First-principles data

r²SCAN gives hexagonal YGaO₃ [P6₃cm, no. 185] a total (electronic + ionic) dielectric constant of 12.4. r2SCAN and r2SCAN+rVV10 gives monoclinic SiP (silicon phosphide) [C2/m, no. 12] a total (electronic + ionic) dielectric constant of 9.3. r²SCAN predicts that cubic ZnIr₂Se₄ [Fd3̄m, no. 227] has a total (electronic + ionic) dielectric constant of 13.6. r2SCAN and r2SCAN+rVV10 predicts that orthorhombic BaSnS₃ [Pnma, no. 62] has a total (electronic + ionic) dielectric constant of 15.7. r²SCAN gives tetragonal Sc₂SiO₅ (scandium oxyorthosilicate) [I4₁/amd, no. 141] a total (electronic + ionic) dielectric constant of 13.2. r2SCAN and r2SCAN+rVV10 gives InCl3 [C2/m] a total (electronic + ionic) dielectric constant of 5.9. r2SCAN and r2SCAN+rVV10 gives hexagonal LiMnO₄·3H₂O [P6₃mc, no. 186] a total (electronic + ionic) dielectric constant of 6.1. r2SCAN+U and HSE06 gives monoclinic FeCr₂SeS₃ [Cm, no. 8] a total (electronic + ionic) dielectric constant of 13.6.